Calculated properties

InTi₂N in P6₃/mmc, no. 194 | r²SCAN | density: 6.47 g cm⁻³ | signed distance to the hull of all other phases (positive above): -53 meV per atom | total DOS at the Fermi energy: 0.56 per eV per atom; vs measured: density 6.54 g/cm³ (theoretical density from lattice parameters)
SnMnTl₂Se₄ in I4̄2m, no. 121 | PBEsol+U, on the structure from r²SCAN+rVV10, of the electrons alone, at long wavelengths | birefringence: 0.094 | refractive index: 3.156